Calculated properties

With DFT-r2SCAN, we obtain for the Hf-Zn compound Hf5Zn (P-62m, No. 189) an average volume per atom of 21 Å³/atom.
With DFT-r2SCAN, we obtain for ordered Ga1.5Al0.5AsBi (P3m1, No. 156) (remark: without LO-TO splitting) a highest phonon wavenumber at q = 0 (without LO–TO splitting) of 342 cm-1.
Calculations on titanium indium tin carbide (Ti4InSnC2) (P-6m2, No. 187) (on the lattice of Ti4InAlC2) with DFT-PBEsol yield an ab-plane electron-phonon resistivity at 300 K of 12.94 μΩ cm, a phonon contribution to the c-axis resistivity at 300 K of 36.16 μΩ cm, an electron-phonon interaction constant lambda of 0.188 and an electronic MFP λe (T = 300 K) of 11.56 nm.
Calculations on TaAgNi2 (I4/mmm) with MACE-MPA-0 (machine-learned potential) yield an average volume per atom of 14 Å³/atom.